{"formula": "a-InGaZnO4 (low density, 4.75 g/cc)", "case": "In atom (bonded to 5 O; to 6 O without the defect; 2.55 Å from the defect) at interstitial H (charge -1; as a hydroxyl; nearest metals In at 2.5 Å, Zn at 2.6 Å, In at 2.8 Å, Zn at 2.8 Å and Zn at 2.8 Å)", "xc": "LAK on r2SCAN geometries", "remark": "such values missed their lab check, which had only other elements; a learned potential made the glass; metals trap two of the electrons, and in HSE06 such forms are almost never as stable as charge +1; includes a lasting rearrangement of the glass", "quadrupole coupling C_Q of ¹¹⁵In [MHz]": -283}
{"formula": "amorphous In2O3", "case": "In atom (bonded to 5 O; 3.22 Å from the defect) at interstitial H (charge -1; as a hydroxyl; nearest metals In at 2.6 Å, In at 2.6 Å, In at 2.8 Å, In at 2.9 Å and In at 3.0 Å)", "xc": "LAK on r2SCAN geometries", "remark": "such values missed their lab check, which had only other elements; a learned potential made the glass; it may ionize in a larger cell; metals trap two of the electrons, and in HSE06 such forms are almost never as stable as charge +1; includes a lasting rearrangement of the glass", "quadrupole coupling C_Q of ¹¹⁵In [MHz]": 284}